Within r2SCAN, MgSn3SbTe3 (space group Pm-3m) is found to have a net spin moment of 0.0 μB per atom.